substrate-free TiO2 film (tetragonal rutile, P42/mnm) with (110) orientation and 6 layers of cations, 2×1 cell, bare faces, 1 beryllium in place of titanium and 1 oxygen vacancy per 38 Å² cell, dopants in the first cation layer from the surface by LDA on r2SCAN+rVV10 geometries (remark: not checked against measurements) -> solution energy (taking up wurtzite BeO and giving off rutile TiO2) 1.274 eV per Be, doping-induced change in the vacuum level difference (dopant-side surface minus opposite surface) 0.09 eV
freestanding (-111)-oriented monoclinic Hf0.5Zr0.5O2 (P21/c) thin film with a thickness of 6 cation layers, Hf/Zr alternating plane by plane, clean surfaces, 1 substitutional Be at Hf sites with 1 O vacancy in a 44 Å² lateral cell, dopants in the surface cation layer by LDA on r2SCAN+rVV10 geometries (remark: not checked against measurements) -> E_sol(Be) per Be, wurtzite BeO absorbed, monoclinic HfO2 expelled 1.148 eV per Be, doping-induced change in the vacuum level difference (dopant-side surface minus opposite surface) 0.24 eV